Simulation summary

TlGeBrI₂ [Cm, #8]
functional: DFT-PBEsol
⟨d⟩ from the Tl site to its 12 NNs: 4.080 angstrom

Tl₂Ga₂SbBi₃ [Pm, #6]
functional: DFT-PBEsol
⟨d⟩ from the Tl site to its 12 NNs: 3.608 angstrom